Simulation summary

Compound; Symmetry; Case; Theory; Result
Cu₂PbSiS₄; P3₁21, No. 152; -; HSE06; mean atomic volume 20.4 Å3/atom
brannerite Ti₂CeO₆; -; -; r2SCAN+rVV10; K_0 159 GPa
AsSe₂; C2, No. 5; -; r2SCAN, without spin-orbit coupling, averaged at 300 K, over all directions; ⟨m_h*⟩ 0.33 m0
Ti₂ScCuS₆; P312, No. 149; -; r²SCAN; calculated energy band gap 0.35 eV
VTi₅C₃; C2/m, No. 12; -; r²SCAN; magnetic moment per atom 0.00 μB per atom
AlKTeSe; Fmmm, No. 69; -; r2SCAN+rVV10; "D_calc 3.92 g/cm3; formation energy with respect to competing phases 26 meV per atom; atomisation energy per atom 3.59 eV per atom"
CoYbGe₂(001) slab; Cmcm, No. 63; spin-restricted; r²SCAN; WF 4.16 eV
GaBe₂CuTe₄; I4̄, No. 82; H in an interstitial position (Hᵢ); r2SCAN, against HSE06's band edges; "donor ionisation energy (E_C − E_D) 0.87 eV; deepest defect transition level, from the nearer of the VBM and CBM 0.74 eV; acceptor ionization energy ΔE_A from the valence band edge 0.74 eV; formation energy of interstitial H⁺ with the Fermi level at the valence band maximum 1.42 eV"
MoSr₃O₆(123̄2) slab; R3̄, No. 148; -; r²SCAN; surface formation energy 0.88 J m-2
Hf₃ZnC₂Bi; P2/m, No. 10; -; r²SCAN; magnetic moment per atom 0.00 μB per atom
Ti2TaC3; P-3m1; -; r²SCAN; formation energy from the elements -0.93 eV per atom
CaAs₂O₆; P3̄1m, No. 162; -; HSE06; mean atomic volume 11.5 Å3/atom